Simulation summary

Compound  System  Method  Remark  Result
SiO2(101) (α-cristobalite, 4.9 single silanols/nm²)  reaction O-SiH2I* + H → O-SiHI* + H2 (hydrogen abstraction by a radical; following O-H* + SiH2I2 → O-SiH2I* + HI; the grafted Si is bonded to one O of the surface), in-plane supercell area of 1.63 nm²  r2SCAN+rVV10  -  E_HOMO − E_vac of the slab before the reaction step -7.12 eV; lowest unoccupied orbital energy of the unreacted slab on the vacuum scale -1.46 eV; E_HOMO − E_vac of the slab after the reaction step with any gaseous product removed -5.69 eV; energy of the slab's lowest unoccupied state relative to the vacuum level after reaction and removal of any gas-phase product -3.44 eV
F/Si(110) at a coverage of one F on every top-layer Si atom  etch step (*Si)(*SiF)2SiF + H(g) → (*SiF)2SiHF + *Si• (H• breaking the Si-Si back bond), simulation cell of 1.25 nm²  r2SCAN+rVV10  its k-points omit Γ, so the gap may be too wide  E_HOMO − E_vac of the slab before reaction -7.01 eV; slab conduction band minimum (CBM) including surface states, relative to vacuum, before reaction -5.02 eV
hydroxylated monoclinic ZrO2(001), with 7.5 bridging OH per nm²  etch step *Zr + *OH + HBr(g) → *Zr-Br + H2O(g) (HBr turning OH into H2O), simulation cell of 1.07 nm²  r2SCAN+rVV10  -  E_HOMO − E_vac of the slab before reaction -7.10 eV; slab conduction band minimum (CBM) including surface states, relative to vacuum, before reaction -2.71 eV; vacuum-referenced energy of the slab's highest occupied state after reaction and desorption of any volatile product -6.71 eV; slab LUMO energy vs. vacuum after reaction, with any gas-phase product removed -3.21 eV
NH2/NH-terminated β-Si3N4(0001) (6.0 NH2/nm², 6.0 NH/nm²)  etch step (*N)2(*NH)Si(CH3) + HF(g) + H2O(g) → (*N)2(*NH)SiF + CH4(g) + H2O(g) (HF replacing CH3, with H2O as the proton's relay), simulation cell of 1.50 nm²  r2SCAN+rVV10  -  E_HOMO − E_vac of the slab before reaction -4.31 eV; slab conduction band minimum (CBM) including surface states, relative to vacuum, before reaction -0.57 eV; vacuum-referenced energy of the slab's highest occupied state after reaction and desorption of any volatile product -4.51 eV; slab LUMO energy vs. vacuum after reaction, with any gas-phase product removed -0.61 eV
bare anatase TiO2(101) slab  etch step Br2(g) → Br (on 1 O) + Br (on 1 Ti) (Br2 breaking its Br-Br bond), simulation cell of 1.16 nm²  r2SCAN+rVV10  -  E_HOMO − E_vac of the slab before reaction -7.85 eV; slab conduction band minimum (CBM) including surface states, relative to vacuum, before reaction -4.97 eV; change in the slab's outward dipole per simulation cell on going from the unreacted surface to the saddle point -0.27 e Å
Ge(100)-2×1 with the dangling bond of every dimer atom saturated by one H  etch step (*Ge)2(*GeH)GeF + HCl(g) → (*Ge)(*GeH)GeClF + *GeH (HCl breaking the Ge-Ge back bond), simulation cell of 1.28 nm²  r2SCAN+rVV10  its k-points omit Γ, so the gap may be too wide  E_HOMO − E_vac of the slab before reaction -5.22 eV; slab conduction band minimum (CBM) including surface states, relative to vacuum, before reaction -3.83 eV
Si0.5Ge0.5(100)-(2×1), with one F on each dimer atom  etch step (*GeF)(*Si)2SiF + HF(g) → (*Si)2SiF2 + *GeHF (HF breaking the Si-Ge dimer bond), at the Si that starts bonded to F at 1.60, Si at 2.35, Si at 2.36 and Ge at 2.47 Å, whose 2.47 Å bond breaks, 1.22 nm² cell  r2SCAN+rVV10  its k-points omit Γ, so the gap may be too wide; one random arrangement of the alloy  E_HOMO − E_vac of the slab before reaction -7.05 eV; slab conduction band minimum (CBM) including surface states, relative to vacuum, before reaction -5.64 eV
hydroxylated monoclinic HfO2(001), with 7.6 bridging OH per nm²  reaction O-H* + ZrCl4 → O-ZrCl3* + HCl (first ligand exchange), in-plane supercell area of 1.06 nm²  r2SCAN+rVV10  -  E_HOMO − E_vac of the slab after the reaction step with any gaseous product removed -7.95 eV; energy of the slab's lowest unoccupied state relative to the vacuum level after reaction and removal of any gas-phase product -3.32 eV; outward dipole moment change Δμ per cell after the reaction step, relative to the surface before it, excluding any gas-phase product -0.54 e Å
OH-terminated amorphous Al2O3 (7.2 OH nm⁻²)  full inhibitor layer of butylphosphonic acid (bound by BuPO3H2 + OH* → PC4H10O3* + H2O), supercell area 1.11 nm², surface density 5.4 molecules per nm²  r2SCAN+rVV10  one patch of a glass that a learned potential made; the slab has a lower form  highest occupied Kohn-Sham eigenvalue of the slab, measured from the vacuum level -6.36 eV; conduction band minimum of the slab relative to vacuum -1.65 eV
initially pristine wurtzite ZnO(10-10) with HF adsorbed at 6.0 nm⁻²  surface area of 1.34 nm² per cell  r2SCAN+rVV10  a rebuilt layer, which a real surface needn't reach  VBM position of the slab on the absolute vacuum scale -6.76 eV; conduction band minimum of the slab relative to vacuum -5.43 eV
AlN(0001), with NH2 on three in four of the top Al atoms and NH3 on the rest  etch step *Al + *NH2 + HCl(g) → *Al-Cl + NH3(g) (HCl turning NH2 into NH3), 1.00 nm² cell  r2SCAN+rVV10  one edge is a state of the slab's back; other bonds change too; the polar slab has an unscreened field  vacuum-referenced energy of the slab's highest occupied state after reaction and desorption of any volatile product -4.77 eV; slab LUMO energy vs. vacuum after reaction, with any gas-phase product removed -2.98 eV
fluorinated β-Ga2O3(010), with 11.6 F per nm²  1.37 nm² cell  HSE06-D3(BJ)//r2SCAN+rVV10  the surface is metastable, as it has a lower form  VBM position of the slab on the absolute vacuum scale -9.83 eV; conduction band minimum of the slab relative to vacuum -5.24 eV